Simulation summary

r2SCAN gives La3Pd4Zn2 in C2/m, No. 12 an absorption of a small sphere in water (400 to 700 nm) of 20 μm²/μm³ and an absorption of a small sphere in water (700 to 1350 nm) of 6.0 μm²/μm³.
r2SCAN+SOC gives Cs4Au2BiP in Amm2 a valence spin splitting of 0.00 meV, a valence spin splitting coefficient α of 0.15 eV Å, a conduction spin splitting of 8 meV and a conduction spin splitting coefficient α of 0.21 eV Å.